With r2SCAN, we obtain for orthorhombic Ba2SiO4 an electron density of states mass of 0.74 m_e, an effective density of conduction states at 300 K of 1.6e+19 per cm³, a distance to the next conduction band of 0.17 eV, a hole mass of 3.9 m_e, a hole density of states mass of 9.4 m_e and an effective density of valence states at 300 K of 7.2e+20 per cm³.